DFT results

When ThB4O8 (space group C2/c) (at 600 K) is calculated with r²SCAN, the κL along a is 5.2 W m-1 K-1, the phonon thermal conductivity along b is 6.3 W m-1 K-1 and the κL along c is 6.8 W m-1 K-1.

When SrBi2Se4 (space group R-3m) (at 600 K) is calculated with r2SCAN+rVV10, the κL along a is 1.4 W m-1 K-1 and the phonon thermal conductivity along b is 1.4 W m-1 K-1.